Simulation summary

| Formula | Space group | Functional | Gravimetric heat capacity at constant volume (298 K) [J/g·K] |
|---|---|---|---|
| monoclinic Cu3(CO3)2(OH)2 | P21/c | r2SCAN meta-GGA | 0.646 |
| monoclinic BaFeF5 | P21/c | r²SCAN+U | 0.524 |
| monoclinic Sr6CuRu2O12 | C2/m | r2SCAN meta-GGA | 0.443 |
| triclinic CrB6H16 | P-1 | r²SCAN+rVV10 | 1.53 |
| Na3CaMg3AlF14 | R-3m | r2SCAN meta-GGA | 0.955 |
| MnTiTeO6 | P-31c | r²SCAN+U | 0.504 |
| monoclinic Li4Sr3Ge2N6 | C2/m | r2SCAN meta-GGA | 0.554 |
| LaSbO4 | P21/c | r2SCAN meta-GGA | 0.355 |
| orthorhombic KGaH4 (potassium gallium hydride) | Pnma | r2SCAN meta-GGA | 0.745 |
| monoclinic Zn2TiF8 | C2/m | r2SCAN meta-GGA | 0.694 |
| hexagonal SrScSi4N7 | P63mc | r2SCAN meta-GGA | 0.577 |
| KErS2 | R-3m | r²SCAN+rVV10 | 0.345 |